* a-InGaZnO4 with OH coverage of 6.9 nm⁻², surface Zn atom (bonded to 4 O; 2.5 Å below the adsorbate-free surface's top heavy atom) beside the adsorbed product of the step O-H* + AlMe3 → O-AlMe2* + CH4, coverage 0.86 × 10¹⁴ cm⁻²: r2SCAN on r2SCAN+rVV10 geometries (remark: one small patch, and a learned potential made the glass; the surface is metastable, as it has a lower form; the product may have lower forms) ground-state QTAIM charge of Zn 1.31 e, atoms-in-molecules (AIM) charge on Zn with the core vacancy present and its charge counted 1.91 e
* zinc(II) oxide, Br-on-O substitution, net charge +1 e: DFT-r2SCAN Zn Bader charge averaged over 4 atoms located 2.5 Å from the center of the defect 1.22 e, O Bader charge averaged over 11 atoms located 3.3 Å from the center of the defect -1.27 e, net atomic charge from Bader analysis for one Zn atom 3.3 Å from the center of the defect 1.29 e